ZnSe/Cd0.1875Mg0.8125S on Cd0.1875Mg0.8125S(001) by HSE06 with spin–orbit coupling → band offset CBM(second layer) − CBM(first layer) 0.237 eV, band offset VBM(first layer) − VBM(second layer) 1.39 eV, calculated band gap E<sub>g</sub> of the first layer 2.27 eV, calculated band gap E<sub>g</sub> of the second layer 3.90 eV
InAs0.9375Sb0.0625/AlAs0.375Sb0.625 on InAs(001) by HSE06 with spin–orbit coupling → band offset CBM(second layer) − CBM(first layer) 1.12 eV, band offset VBM(first layer) − VBM(second layer) 0.0205 eV, calculated band gap E<sub>g</sub> of the first layer 0.212 eV, calculated band gap E<sub>g</sub> of the second layer 1.36 eV